DFT results

the reaction cyclo[C(CHCH)CHCHCHCHCH]* → cyclo[C(CHC)CHCHCHCHCH]* + H* on Ru(0001) by harmonic transition-state theory on RPBE//rev-vdW-DF2 → log10 of the rate constant of the forward reaction in s⁻¹ at 200 °C 10.1, log10 of the rate constant of the forward reaction in s⁻¹ at 300 °C 10.6, log10 of the rate constant of the forward reaction in s⁻¹ at 400 °C 11.0, common logarithm of the rate constant of the back reaction in s⁻¹ per site, at 300 °C and unit coverages 7.9
CHC(ads) → C2(ads) + H(ads) on the Mo(111) surface by harmonic transition-state theory on RPBE//rev-vdW-DF2 → log10 of the rate constant of the forward reaction in s⁻¹ at 200 °C 9.3, log10 of the rate constant of the forward reaction in s⁻¹ at 300 °C 10.0, log10 of the rate constant of the forward reaction in s⁻¹ at 400 °C 10.5, common logarithm of the rate constant of the back reaction in s⁻¹ per site, at 300 °C and unit coverages 6.1